[HSE06+D3] rhombohedral Sb2S2Se (space group R-3m), -2.25% biaxial strain in (0001), no Poisson relaxation: mean distance to the closest neighbouring atom = 2.689 Å, minimum first-shell coordination distance d_min of Se = 2.932 Å, longest Se–neighbour distance in the first coordination sphere = 2.932 Å
[PBEsol] tetragonal In2BP3 (space group I-4m2), -3.6% biaxial strain in (001), no Poisson relaxation: mean distance to the closest neighbouring atom = 2.245 Å, minimum first-shell coordination distance d_min of B = 2.064 Å, longest B–neighbour distance in the first coordination sphere = 2.064 Å
[r²SCAN] ilmenite-type TiZnO3, +2.4% biaxial strain in (0001), no Poisson relaxation: mean distance to the closest neighbouring atom = 1.924 Å, minimum first-shell coordination distance d_min of Zn = 2.055 Å, longest Zn–neighbour distance in the first coordination sphere = 2.287 Å
[r²SCAN] trigonal Pb2AuNi (space group P-3m1), -3.6% biaxial strain in (10-10), no Poisson relaxation: mean distance to the closest neighbouring atom = 2.629 Å, minimum first-shell coordination distance d_min of Pb = 2.700 Å, longest Pb–neighbour distance in the first coordination sphere = 2.884 Å